Simulation summary

Compound & System & Method & Remark & ω_harm [cm-1] & Harmonic freq. (deuterated, H → D) [cm-1] \\
\hline
α-cristobalite SiO2(101) with a single-silanol density of 4.9 nm⁻² & band of the O-H stretch of hydrogen-bonded OH bonded to Si (one mode per cell) at the reacting site before the step O-Ru(C5H5)* + HCOOH → O-Ru(O2CH)* + CpH (earlier: RuCp2 binds at O-H and loses Cp as CpH), A_cell = 1.6 nm² & r²SCAN+rVV10 & such values missed their lab check in r2SCAN+rVV10 & 3530 & 2574 \\